Calculated properties

Task: estimate the LDA result for a sheet of BiSbSeTe2 (R3m) (1 layer).
Answer: calculated bandgap 0.69 eV

Task: estimate the TPSS result for the (100) surface of CdHgTe2 (Pmn21) (9.2 Å film).
Answer: calculated bandgap 1.37 eV

Q: What does AM05 give for the (100) facet of t-hafnium dioxide (5.4 Å film)?
A: The calculated bandgap is 2.68 eV.
As measured, bulk HfO2 (phase not stated) has a band gap of 5.8 eV.

Q: What does r2SCAN give for the (001) surface of TiNbN2 (I41/amd) (10.7 Å film)?
A: The calculated bandgap is 0.00 eV.

Q: What does LDA give for the (110) facet of CuAu-type MgIn (4.6 Å film)?
A: The calculated bandgap is 0.00 eV.

Q: What does HSE06@PBE give for the (110) facet of tantalum(V) oxide (Ta2O5) (Cmmm) (3.7 Å film)?
A: The calculated bandgap is 4.68 eV.
Experiment gives bulk Ta2O5 (phase not stated) a band gap of 4.0 eV.

Task: estimate the PBEsol result for a (010) film of Be3ZnO4 (about 10 Å thick (on the ordered crystal's own axes), with S for the outermost O).
Answer: calculated bandgap 0.00 eV

Task: estimate the optB88-vdW result for L12 trinickel aluminide.
Answer: calculated bandgap 0.00 eV
Experiment gives it a band gap of 0 eV (Cu3Au type, a metal, no gap).